Computed values

OsLaNaH6 (F-43m, #216), substitutional Mg on the Na site, 1 out of 8 / DFT (PBEsol) / calculated widest gap in the density of states around EF 2.374 eV / calculated energy of the lowest unoccupied state relative to the highest occupied state 0.000 eV
ScBi2InO6 (R3), Cd substituting for Sc, 25% Cd / HSE06 hybrid DFT / calculated widest gap in the density of states around EF 2.694 eV / calculated energy of the lowest unoccupied state relative to the highest occupied state 1.182 eV / net magnetic moment of the simulation cell (spin only) 1 μB / largest single-site spin moment (m_max) 0.189 μB
ordered Sn0.0625Ge0.375Si0.5625 (Pm, #6), neutral Sn on the Si site (site 2 of 9), supercell size: 32 atoms / B3LYP / calculated widest gap in the density of states around EF 1.172 eV / calculated energy of the lowest unoccupied state relative to the highest occupied state 1.172 eV
Ga4In4SSe7 (Cm, #8), neutral S on the In site (site 3 of 4), supercell size: 48 atoms / HSE06+D3(BJ) / calculated widest gap in the density of states around EF 0.809 eV / calculated energy of the lowest unoccupied state relative to the highest occupied state 0.336 eV / net magnetic moment of the simulation cell (spin only) 1 μB / largest single-site spin moment (m_max) 0.548 μB
Zn2Hg3Cd2Te7 (Cm, #8), substitutional Bi on the Te site (site 3 of 7), 1 out of 21 / HSE06 hybrid DFT / calculated widest gap in the density of states around EF 0.555 eV / calculated energy of the lowest unoccupied state relative to the highest occupied state 0.000 eV
CaGeO3 wollastonite (P-1, #2), substitutional S on the O site (site 8 of 9), 1 out of 18 / HISS / calculated widest gap in the density of states around EF 6.086 eV / calculated energy of the lowest unoccupied state relative to the highest occupied state 6.086 eV
HgSrO2 (R-3m, #166), substitutional In on the Hg site, 1 out of 7 / HSE06 hybrid DFT / calculated widest gap in the density of states around EF 1.866 eV / calculated energy of the lowest unoccupied state relative to the highest occupied state 0.976 eV / net magnetic moment of the simulation cell (spin only) 1 μB / largest single-site spin moment (m_max) 0.207 μB
Zn2Mg2CsAs3 (P-4m2, #115), neutral As on the Mg site, supercell size: 32 atoms / r2SCAN meta-GGA / calculated widest gap in the density of states around EF 0.223 eV / calculated energy of the lowest unoccupied state relative to the highest occupied state 0.000 eV